Computed values

formula; system; functional; remark; result
methylated a-SiO2 (SiOCH model) with 2.8 Si-CH3 and 1.4 OH per nm²; reaction OH* + AcOH → OAc* + H2O (AcOH = acetic acid), A = 1.45 nm², P = 10 Pa; transition-state theory on rev-vdW-DF2//r2SCAN+rVV10; "this method missed its lab check on sticking probabilities; a lower, reacted state exists; one patch of a glass that a learned potential made; the slab may have a lower form"; "Arrhenius activation energy referenced to the adsorbed state at 250 °C 0.75 eV; base-10 logarithm of the unimolecular rate constant from the adsorbed state in s⁻¹ at 250 °C 4.4; log10 of the reverse rate constant in s⁻¹ at 250 °C 8.3; log10 of the reactive uptake coefficient at 250 °C -6.1"
amorphous HfO2 surface bearing 6.7 OH groups per nm²; "reaction [C2H3O2]* + HfCl4 → Cl* + [C2H3O2]HfCl3* at a full inhibitor layer of acetic acid (bound by AcOH + OH* → C2H3O2* + H2O; 6.7 per nm²), less one molecule per cell,, A = 1.19 nm², P = 10 Pa"; transition-state theory on optB88-vdW//r2SCAN+rVV10; "not checked against measurements; an unconfirmed saddle; one patch of a glass that a learned potential made; with estimated vibrations"; "Arrhenius activation energy referenced to the adsorbed state at 250 °C 1.37 eV; base-10 logarithm of the unimolecular rate constant from the adsorbed state in s⁻¹ at 250 °C -0.1; log10 of the forward rate per site in s⁻¹ at 250 °C, ignoring the reverse reaction -0.1"
bare W(110) slab; "reaction Hf(NMe2)4 → C8H23HfN4* + H* (by C-H scission; Hf(NMe2)4 = tetrakis(dimethylamido)hafnium) at a full inhibitor layer of (diethylamino)trimethylsilane (bound by SiMe3(NEt2) → SiC7H18N* + ½ H2; 2.0 per nm²), less one molecule per cell,, A = 1.48 nm², P = 10 Pa"; transition-state theory on optB88-vdW//r2SCAN+rVV10; "not checked against measurements; an unconfirmed saddle; with estimated vibrations"; "Arrhenius activation energy referenced to the adsorbed state at 250 °C 0.26 eV; base-10 logarithm of the unimolecular rate constant from the adsorbed state in s⁻¹ at 250 °C 10.6; log10 of the reverse rate constant in s⁻¹ at 250 °C 3.5; log10 of the reactive uptake coefficient at 250 °C 0.0"
Si(100)-(2×1), with one H on each dimer atom, carrying the product of Si-H* + MoCl5 → Si-MoCl4* + HCl; reaction MoCl4* + H2 → MoHCl3* + HCl, A = 1.18 nm², P = 10 Pa; transition-state theory on optB88-vdW//r2SCAN+rVV10; not checked against measurements; "Arrhenius activation energy referenced to the adsorbed state at 250 °C 0.89 eV; base-10 logarithm of the unimolecular rate constant from the adsorbed state in s⁻¹ at 250 °C 0.6; log10 of the reverse rate constant in s⁻¹ at 250 °C 10.6; Arrhenius activation energy for desorption of the gaseous product at 250 °C 0.17 eV; log10 of the first-order rate constant for desorption of the gaseous product in s⁻¹ at 250 °C 12.2; log10 of the reactive uptake coefficient at 250 °C -11.5"
bare Mo(110) slab; "reaction MoO2Cl2 → MoOCl2* + O* at a full inhibitor layer of N,N-dimethylaniline (bound by PhNMe2 → C8H10N* + ½ H2; 2.0 per nm²), A = 1.54 nm², P = 10 Pa"; transition-state theory on optB88-vdW//r2SCAN+rVV10; "not checked against measurements; an unconfirmed saddle; with estimated vibrations"; "Arrhenius activation energy referenced to the adsorbed state at 400 °C 0.60 eV; base-10 logarithm of the unimolecular rate constant from the adsorbed state in s⁻¹ at 400 °C 8.7; log10 of the reverse rate constant in s⁻¹ at 400 °C 12.2; log10 of the forward rate per site in s⁻¹ at 400 °C, ignoring the reverse reaction 4.2"
a-Si3N4 slab terminated by NH2 (4.3 nm⁻²) and NH (4.3 nm⁻²); "reaction WF6 → WF5* + F* at a full inhibitor layer of acetylacetone (enol) (bound by Hacac + NH2* → C5H7O2* + NH3; 3.4 per nm²), A = 1.16 nm², P = 10 Pa"; transition-state theory on r2SCAN+rVV10; "not checked against measurements; from a constrained structure, not a true saddle; its edge-sharing tetrahedra may be unusually reactive; one patch of a glass that a learned potential made; the slab has a lower form; with estimated vibrations"; "Arrhenius activation energy referenced to the adsorbed state at 400 °C 1.39 eV; log10 of the prefactor of the reaction from the adsorbed state in s⁻¹ at 400 °C 12.7; base-10 logarithm of the unimolecular rate constant from the adsorbed state in s⁻¹ at 400 °C 2.2; log10 of the reverse rate constant in s⁻¹ at 400 °C 6.2; log10 of the forward rate per site in s⁻¹ at 400 °C, ignoring the reverse reaction -7.8"
bare Ru(0001) slab; "reaction HfCl4 → HfCl3* + Cl* at a full inhibitor layer of pentanenitrile (bound by BuCN → C5H8N* + ½ H2; 2.5 per nm²), less one molecule per cell,, A = 1.57 nm², P = 10 Pa"; transition-state theory on rev-vdW-DF2//r2SCAN+rVV10; "not checked against measurements; other bonds change too; with estimated vibrations"; "Arrhenius activation energy referenced to the adsorbed state at 250 °C 0.22 eV; base-10 logarithm of the unimolecular rate constant from the adsorbed state in s⁻¹ at 250 °C 11.0; log10 of the reverse rate constant in s⁻¹ at 250 °C 12.2; log10 of the forward rate per site in s⁻¹ at 250 °C, ignoring the reverse reaction 4.1"
amorphous Al2O3 with 7.2 OH per nm²; "reaction Ru(tmm)(CO)3 → Ru(tmm)(CO)2* + CO (Ru(tmm)(CO)3 = tricarbonyl(trimethylenemethane)ruthenium) at a full inhibitor layer of (dimethylamino)trimethylsilane (bound by SiMe3(NMe2) + H* → SiC3H9* + C2H7N; 2.7 per nm²), less one molecule per cell,, 1.11 nm² cell, gas at 10 Pa"; transition-state theory on r2SCAN+rVV10; "not checked against measurements; one patch of a glass that a learned potential made; the slab has a lower form; with estimated vibrations"; "Arrhenius activation energy referenced to the adsorbed state at 250 °C 1.69 eV; log10 of the prefactor of the reaction from the adsorbed state in s⁻¹ at 250 °C 13.0; base-10 logarithm of the unimolecular rate constant from the adsorbed state in s⁻¹ at 250 °C -3.3; log10 of the reverse rate constant in s⁻¹ at 250 °C 11.6; log10 of the reactive uptake coefficient at 250 °C -14.8"
TiN(100) (clean surface); "reaction Ru(C6H6)(chd) → Ru(chd)* + C6H6* (Ru(C6H6)(chd) = (benzene)(1,3-cyclohexadiene)ruthenium) at a full inhibitor layer of acetylacetone (enol) (bound by Hacac → C5H7O2* + ½ H2; 3.4 per nm²), less one molecule per cell,, A = 1.78 nm², P = 10 Pa"; transition-state theory on r2SCAN+rVV10; "not checked against measurements; from a constrained structure, not a true saddle; its electronic state is in doubt; with estimated vibrations"; "Arrhenius activation energy referenced to the adsorbed state at 250 °C 1.40 eV; log10 of the prefactor of the reaction from the adsorbed state in s⁻¹ at 250 °C 13.0; base-10 logarithm of the unimolecular rate constant from the adsorbed state in s⁻¹ at 250 °C -0.5; log10 of the forward rate per site in s⁻¹ at 250 °C, ignoring the reverse reaction -9.4"
amorphous TiO2 with 4.1 OH per nm²; "reaction O-H* + Hf(NMe2)4 → O-Hf(NMe2)3* + HNMe2 (Hf(NMe2)4 = tetrakis(dimethylamido)hafnium) at a full inhibitor layer of aniline (bound by aniline + OH* → C6H6N* + H2O; 2.7 per nm²), 1.46 nm² cell, gas at 10 Pa"; transition-state theory on r2SCAN+rVV10; "not checked against measurements; one patch of a glass that a learned potential made; with estimated vibrations"; "Arrhenius activation energy referenced to the adsorbed state at 250 °C 1.02 eV; log10 of the prefactor of the reaction from the adsorbed state in s⁻¹ at 250 °C 13.1; base-10 logarithm of the unimolecular rate constant from the adsorbed state in s⁻¹ at 250 °C 3.3; log10 of the reactive uptake coefficient at 250 °C -0.2"
bare Cu(111) slab; "reaction Hf(OtBu)4 → C16H35HfO4* + H* (by C-H scission; Hf(OtBu)4 = tetrakis(tert-butoxo)hafnium) at a full inhibitor layer of pyridine (bound by pyridine → C5H4N* + ½ H2; 4.7 per nm²), A = 1.48 nm², P = 10 Pa"; transition-state theory on rev-vdW-DF2//r2SCAN+rVV10; "not checked against measurements; a higher saddle may lie on the way; the inhibitors move aside, over an unknown barrier; with estimated vibrations"; "Arrhenius activation energy referenced to the adsorbed state at 250 °C 3.19 eV; base-10 logarithm of the unimolecular rate constant from the adsorbed state in s⁻¹ at 250 °C -19.1; log10 of the reverse rate constant in s⁻¹ at 250 °C 9.8; log10 of the reactive uptake coefficient at 250 °C -34.0"